Calculated properties

ωB97M-V/SMD//B3LYP-D4 with 12 explicit outer waters gives the aqueous equilibrium [WO4]²⁻ + C2H4O2 + H2O ⇌ [WO2(C2H3O2)(OH)3]²⁻ (ligand, in any protonation state: acetate) (remark: not checked against measurements, and ωB97M-V/SMD's mean absolute error on binding constants is 1.8 log units) a log10 of the equilibrium constant at 25 °C of -1.4 and a standard Gibbs energy of reaction at 25 °C of 7.9 kJ/mol.